{"compound": "Rb4Ra2SnAs4", "space_group": "No. 9", "method": "r²SCAN+rVV10", "formation energy from the elements [eV atom⁻¹]": -0.80}
{"compound": "Mn3Ti2V3O12", "space_group": "No. 1", "method": "r²SCAN+rVV10", "formation energy from the elements [eV atom⁻¹]": -2.68}